{"compound": "NbTi2Te6", "space_group": "C2/m", "method": "rev-vdW-DF2", "remark": "doubtful: it includes the strain energy of another functional's geometry", "formation energy from the elements [eV per atom]": -0.59}
{"compound": "NaCl-type HgTe", "system": "at 2 GPa", "method": "HSE06", "density of electronic states g(E) within roughly 0.2 eV on either side of the Fermi level [states/eV per atom]": 0.456, "⟨v_F⟩ [10⁵ m/s]": 9.432}
{"compound": "monoclinic intermetallic Ca3RhCu", "space_group": "P21/m", "method": "r2SCAN", "volume [A^3/atom]": 24.7}
{"compound": "orthorhombic C14H8Se2", "space_group": "Pbca", "method": "r²SCAN+rVV10", "electron effective mass m* [m0]": 2.43}
{"compound": "orthorhombic copper selenide Cu2Se3", "space_group": "Cmcm", "system": "+2.4% biaxial strain in the (010) plane", "method": "rev-vdW-DF2", "calculated electronic band gap [eV]": 0.00}
{"compound": "monoclinic Si2H2Cl4", "space_group": "P21/c", "system": "+1% uniaxial strain along [001]", "method": "RS-DDH", "calculated minimum direct band gap [eV]": 7.472}
{"compound": "Ta5Al", "space_group": "Cmmm", "system": "+0.75% uniaxial strain along [010]", "method": "r2SCAN", "calculated electronic band gap [eV]": 0.00}
{"compound": "tetragonal Ba3ZnAs2O", "space_group": "P4/mmm", "method": "PBEsol", "lowest ω_opt(Γ) (< 0 if imaginary) [cm^-1]": -128.6}